{"formula": "Nb2SbO7F", "sg": "Cmmm, no. 65", "case": "+3% (001) biaxial strain, out-of-plane dimension fixed", "xc": "mBJ", "remark": "doubtful", "hole effective mass (harmonic mean over directions) [m0]": 3.064}
{"formula": "GeSe2", "sg": "P41212", "xc": "r2SCAN meta-GGA", "hole effective mass (harmonic mean over directions) [m0]": 0.674}
{"formula": "GaAlN2", "sg": "Cm, no. 8", "case": "+1.5% equibiaxial strain in (100)", "xc": "r2SCAN meta-GGA", "hole effective mass (harmonic mean over directions) [m0]": 0.558, "E_strain [meV/atom]": 6.804, "half-trace of the in-plane stress tensor (compression negative) [GPa]": 6.706}
{"formula": "Ag2CdZn3Ga2S8", "sg": "P1, no. 1", "case": "under 8 GPa", "xc": "DFT-LDA", "hole effective mass (harmonic mean over directions) [m0]": 0.470}
{"formula": "GaSeTe", "sg": "P1", "xc": "DFT (PBEsol)", "hole effective mass (harmonic mean over directions) [m0]": 0.232, "Voigt–Reuss–Hill shear modulus [GPa]": 20.32, "Hill-averaged Young's modulus [GPa]": 51.16, "polycrystalline Poisson's ratio ν (Hill average)": 0.259, "longitudinal acoustic velocity (polycrystalline average) [km/s]": 3.280}
{"formula": "LuOF", "sg": "R-3m, no. 166", "case": "in the unit cell of TbOF", "xc": "r2SCAN meta-GGA", "remark": "doubtful", "hole effective mass (harmonic mean over directions) [m0]": 3.872}
{"formula": "Li2Nb2Se3S", "sg": "P3m1, no. 156", "xc": "WC", "hole effective mass (harmonic mean over directions) [m0]": 0.662}
{"formula": "SrPb2SnTe3S", "sg": "Pm, no. 6", "case": "uniaxially strained by -2% along [100]", "xc": "HLE17", "hole effective mass (harmonic mean over directions) [m0]": 0.212}